Simulation summary

r2SCAN+rVV10 gives PbUF7 (space group P-1) an average Bader charge of Pb of 1.66 e, an average Bader charge of U of 3.14 e and an average Bader charge of F of -0.69 e.

r²SCAN gives Hf4TiN5 (space group I4/m) an on-site magnetic moment m_Ti of 0.33 Bohr magnetons.

r²SCAN gives tetragonal Zr3Ni4As4 (space group I-42m, tetragonal) a shortest Ni–As distance of 2.45 Å and a shortest Zr–Ni distance of 2.50 Å.

r²SCAN predicts that Fe4Ir2GaSi (space group P-4m2) has a wavelength of the reflectance dip of 420 nm and a reflectance at the dip of 41 %.

r²SCAN gives SrMnAsF (space group P4/nmm) a VB1–VB2 splitting in the spin channel of the VBM of 0.00 eV.

r²SCAN predicts that cubic YbPa3O8 (space group Pm-3m, cubic) has a magnitude of the Yb spin magnetic moment with spin-orbit coupling of 0.28 Bohr magnetons, a magnitude of the Pa spin magnetic moment with spin-orbit coupling of 0.04 Bohr magnetons and a total spin magnetic moment with spin-orbit coupling of 0.14 μB per formula unit.

r2SCAN+rVV10 shifted to the HSE06 gap predicts that orthorhombic CrSbTe3 (space group Pnma, orthorhombic) has a refractive index in the long-wavelength limit of 4.19, an optical permittivity ε_opt of 17.6, a refractive index n (λ = 589 nm) of 4.47, a static electronic birefringence of 0.254, a birefringence value (Δn) at λ = 589 nm of 0.677 and an optical absorption edge at 1 μm⁻¹ (direct transitions only) of 1.24 eV.

r²SCAN gives Rb2ZrH6 (space group Ama2) a ΔE(VB1–VB2) of 0.17 eV.

r²SCAN predicts that tetragonal La2PdAl4Ge2 (space group I4/mmm, tetragonal) has a colour parameter L* of 72, an a* (CIELAB colour) of 1, a CIE 1976 b* coordinate of -6 and a chroma in the CIE L*a*b* colour space of 6.

r²SCAN predicts that hexagonal MgHfGa (space group P63/mmc, hexagonal) has a density of states at the Fermi level with spin-orbit coupling of 0.29 per eV per atom.

r²SCAN gives Ti4CrFe3 (space group P4/mmm) a bare plasma frequency ω_pl of 3.33 eV, a Fermi-surface rms average of v_F of 3.23 ×10⁵ m/s, a resistivity–mean free path product (ρλ) of 17.0 ×10⁻¹⁶ Ω m², a lowest Drude plasma frequency of 2.28 eV, a largest principal value of ω_p of 3.74 eV and a ρ_0λ along the best axis of 13.1 ×10⁻¹⁶ Ω m².

r²SCAN gives orthorhombic Sr3In7Ga2 (space group Cmmm, orthorhombic) an average Bader charge of Sr of 1.34 e, an average Bader charge of In of -0.41 e and an average Bader charge of Ga of -0.58 e.